Calculated properties

NbN on 2.5 nm HfO2 and 0.4 nm SiO2, oxygen plane with 3 N, contact plane with 4 Ir by VASP (PBE) -> threshold voltage 0.159 V, log10 of the gate leakage -4.64 A/cm², channel charge 9.72 10¹²/cm², effective work function 4.36 eV